When the band of the antisymmetric C-H stretch of CH3 bonded to Si (2 modes per cell) at the reacting site after the step SiH3CH3(g) → SiH2CH3* + H* (at an adatom and the nearest rest atom (bare Si and bare Si)) on clean Si(111)-2×2 with adatoms (1.5 nm² cell) is calculated with rev-vdW-DF2 (remark: not checked against measurements; the product may have lower forms), the per-cell infrared absorption intensity for light polarized normal to the surface is 1.8 km/mol.
We ran PBEsol on the band of the rock of CH3 bonded to C (mixed with the C-C stretch of CH3 bonded to C; the 3rd highest in wavenumber of 4 such; 2 modes per cell) at the reacting site after the step N-H* + Hf(NEtMe)4 → N-Hf(NEtMe)3* + HNEtMe on (101) surface of α-cristobalite SiO2 with 4.9 NH2 groups per nm² (1.6 nm² cell) (remark: not checked against measurements; one of several forms of this termination; the product may have lower forms) and found that its per-cell infrared absorption intensity for light polarized normal to the surface is 18 km/mol.